Calculated properties

| compound | case | functional | remark | nearest-neighbour O_ads–Ru_surf distance [Å] | intra-adsorbate O–O bond length [Å] |
|---|---|---|---|---|---|
| O2 adsorbed on Ru(0001) precovered with 2.0 tmm per nm² | 1.02 nm² cell, tmm: trimethylenemethane | rev-vdW-DF2 | an adsorbed state may be short-lived; it may split as it lands | 1.95 | 1.54 |